Crystal & Symmetry & Functional & Remark & Energy of mixing from CsF and KF in the Fm-3m structure [meV/atom] \\
\hline
ordered Cs0.5K0.5F & P4/mmm & PBEsol & doubtful: the cell and its end members may not have kept one structure & 50.97 \\